Computed values

PW6B95-D3(BJ)//ωB97X-D3(BJ) gives the gas-phase ligand exchange Sn(N(CH3)2)4 + Zn(C2H5)2 → Sn(N(CH3)2)3(C2H5) + Zn(N(CH3)2)(C2H5) (remark: not checked against measurements) an activation enthalpy at 298 K relative to the separated reactants on the singlet surface of -20.8 kJ mol⁻¹.
ωB97M-V//ωB97X-D3(BJ) predicts that the protonolysis reaction MoF6(g) + CH3CH2OH(g) → Mo(CH3CH2O)F5(g) + HF(g) (remark: this method missed its lab check on activation energies) has an activation enthalpy at 298 K relative to the separated reactants on the singlet surface of 37.1 kJ mol⁻¹.
PW6B95-D3(BJ)//ωB97X-D3(BJ) predicts that the gas-phase protolysis Ti(CH3O)2Cl2 + CH3OH → Ti(CH3O)3Cl + HCl (remark: the same calculation in ωB97M-V missed its lab check on activation energies; the saddle lies below the separated products) has an activation enthalpy at 298 K relative to the separated reactants on the singlet surface of 12.2 kJ mol⁻¹.